Calculations on amorphous tin gallium indium oxide (Sn<sub>0.52</sub>Ga<sub>0.28</sub>In<sub>0.2</sub>O<sub>1.76</sub>) with r²SCAN+rVV10 (remark: a learned potential made the glass; this method failed its lab check; its conductivities tend to be low) yield a κ<sub>AF</sub> at 300 K of 0.841 W/mK and a D<sub>th</sub> at 300 K of 0.335 mm²/s.

With r²SCAN+rVV10, we obtain for a-La<sub>0.39</sub>Si<sub>0.36</sub>Al<sub>0.25</sub>O<sub>x</sub> (remark: a learned potential made the glass; this method failed its lab check; its conductivities tend to be low) a κ<sub>AF</sub> at 300 K of 0.693 W/mK and a D<sub>th</sub> at 300 K of 0.337 mm²/s.

Calculations on a-ZnWInO<sub>x</sub> (Zn:W:In = 78:15:7) with r²SCAN+rVV10 (remark: a learned potential made the glass; this method failed its lab check; its conductivities tend to be low) yield a κ<sub>AF</sub> at 300 K of 0.709 W/mK and a D<sub>th</sub> at 300 K of 0.268 mm²/s.

Calculations on amorphous Zr-doped HfO<sub>2</sub> (11 cation % Zr) with r²SCAN+rVV10 (remark: a learned potential made the glass; this method failed its lab check; its conductivities tend to be low) yield a κ<sub>AF</sub> at 300 K of 0.873 W/mK and a D<sub>th</sub> at 300 K of 0.342 mm²/s.